## B3Ta4 (R3m), keeping the Ta4C3 lattice
r2SCAN results
density of states within about 0.2 eV of the Fermi level: 0.420 states/eV per atom

## GeAs2CTe5 (P3m1)
rev-vdW-DF2 results
remark: doubtful
density of states within about 0.2 eV of the Fermi level: 0.161 states/eV per atom